{"compound": "monoclinic Cs4LiAgV2O8", "space_group": "Cm", "method": "PBEsol", "E_mix (ref. Cs2LiVO4 and Cs2AgVO4, both Cmc21) [meV atom⁻¹]": 4.352}